DFT results

Q: What does r²SCAN with a full core hole give for an O atom (neighbours Ga at 1.85 Å (which has 4 O), Zn at 1.93 Å (4 O), Zn at 2.03 Å (4 O)) in amorphous multicomponent oxide with In, Ga and Zn cations in a mole ratio of 1:3:6 (defect-free, melt-quenched sample 8, broadened by 1 eV, energy scale aligned to the experimental peak of ZnO) (remark: not checked against measurements; a learned potential made the glass)?
A: The σ_peak (O K-edge absorption, 1st of 3 peaks) is 1.06 Mb, the O K-edge absorption cross section at the 2nd of 3 peaks is 0.84 Mb and the maximum cross-section of the 3rd of 3 peaks in the O K-edge absorption spectrum is 0.46 Mb.

Q: What does r²SCAN with half a core hole give for an O atom (of a hydroxyl; neighbours Zn at 1.99 Å (which has 4 O), Zn at 2.15 Å (4 O), Zn at 2.18 Å (5 O); H at 0.997 Å; 1.0 Å from the defect) at interstitial H (charge +1; as a hydroxyl; nearest metals Zn at 2.2 Å, Zn at 2.4 Å, Zn at 2.6 Å, Zn at 2.7 Å and In at 2.8 Å) in amorphous In-Zn oxide (In:Zn = 1:5) (1 eV broadening, energy scale calibrated to ZnO's measured peak) (remark: not checked against measurements; a learned potential made the glass)?
A: The σ_peak (O K-edge absorption, 1st of 2 peaks) is 1.19 Mb and the O K-edge absorption cross section at the 2nd of 2 peaks is 1.28 Mb.

Task: estimate the r²SCAN with a full core hole result for an O atom (neighbours Zn at 1.88 Å (which has 4 O), In at 2.09 Å (5 O), In at 2.09 Å (6 O)) in non-crystalline InGaZnO4 formed by cooling at 3 kelvin per picosecond (defect-free, melt-quenched sample 8, broadened by 1 eV, energy scale aligned to the experimental peak of ZnO) (remark: not checked against measurements; a learned potential made the glass).
Answer: σ_peak (O K-edge absorption, 1st of 4 peaks) 0.97 Mb, O K-edge absorption cross section at the 2nd of 4 peaks 0.74 Mb, maximum cross-section of the 3rd of 4 peaks in the O K-edge absorption spectrum 0.62 Mb and photoabsorption cross-section σ at O K-edge peak 4 of 4 0.56 Mb

Q: What does LAK with a full core hole on r²SCAN geometries give for an O atom (neighbours Zn at 2.11 Å (which has 5 O), Zn at 2.16 Å (4 O), In at 2.17 Å (5 O), In at 2.18 Å (3 O); 2.62 Å from the defect) at an O vacancy (charge 0; the missing O was bonded to 2 In and 1 Zn; nearest metals In at 1.2 Å, In at 2.1 Å, Zn at 2.2 Å, Zn at 3.1 Å and In at 3.4 Å) in amorphous indium-zinc oxide (5:1 In:Zn) (broadened by 1 eV, energy scale aligned to the experimental peak of ZnO) (remark: not checked against measurements; a learned potential made the glass)?
A: The σ_peak (O K-edge absorption, 1st of 4 peaks) is 1.01 Mb, the O K-edge absorption cross section at the 2nd of 4 peaks is 0.82 Mb, the maximum cross-section of the 3rd of 4 peaks in the O K-edge absorption spectrum is 0.44 Mb and the photoabsorption cross-section σ at O K-edge peak 4 of 4 is 0.52 Mb.

Task: estimate the LAK with a full core hole on r²SCAN geometries result for an O atom (neighbours Ga at 1.95 Å (which has 5 O), In at 2.14 Å (5 O), In at 2.23 Å (6 O)) in amorphous indium-gallium oxide (1:2 In:Ga) (defect-free, melt-quenched sample 5, broadened by 1 eV, energy scale aligned to the experimental peak of ZnO) (remark: not checked against measurements; a learned potential made the glass).
Answer: σ_peak (O K-edge absorption, 1st of 3 peaks) 0.83 Mb, O K-edge absorption cross section at the 2nd of 3 peaks 0.84 Mb and maximum cross-section of the 3rd of 3 peaks in the O K-edge absorption spectrum 0.34 Mb

Task: estimate the LAK with a full core hole on r²SCAN geometries result for an O atom (neighbours Ga at 1.85 Å (which has 4 O), Zn at 1.88 Å (4 O), Zn at 1.91 Å (4 O)) in amorphous gallium-zinc oxide (1:5 Ga:Zn) (defect-free, melt-quenched sample 2, broadened by 1 eV, energy scale aligned to the experimental peak of ZnO) (remark: not checked against measurements; a learned potential made the glass).
Answer: σ_peak (O K-edge absorption, 1st of 3 peaks) 0.93 Mb, O K-edge absorption cross section at the 2nd of 3 peaks 0.69 Mb and maximum cross-section of the 3rd of 3 peaks in the O K-edge absorption spectrum 0.42 Mb

Q: What does r²SCAN with a full core hole give for an O atom (neighbours Ga at 1.84 Å (which has 4 O), Ga at 1.88 Å (4 O), Zn at 1.95 Å (4 O)) in amorphous multicomponent oxide with In, Ga and Zn cations in a mole ratio of 1:1:2 (defect-free, melt-quenched sample 7, broadened by 1 eV, energy scale aligned to the experimental peak of ZnO) (remark: not checked against measurements; a learned potential made the glass)?
A: The σ_peak (O K-edge absorption, 1st of 3 peaks) is 1.16 Mb, the O K-edge absorption cross section at the 2nd of 3 peaks is 0.89 Mb and the maximum cross-section of the 3rd of 3 peaks in the O K-edge absorption spectrum is 0.56 Mb.

Task: estimate the r²SCAN with half a core hole result for an O atom (neighbours Ga at 1.95 Å (which has 6 O), Ga at 2.00 Å (5 O), Ga at 2.02 Å (5 O), In at 2.33 Å (6 O)) in amorphous In-Ga oxide (In:Ga = 1:1) (defect-free, quenched sample 5, 1 eV broadening, energy scale calibrated to ZnO's measured peak) (remark: not checked against measurements; a learned potential made the glass).
Answer: σ_peak (O K-edge absorption, 1st of 2 peaks) 1.17 Mb and O K-edge absorption cross section at the 2nd of 2 peaks 1.18 Mb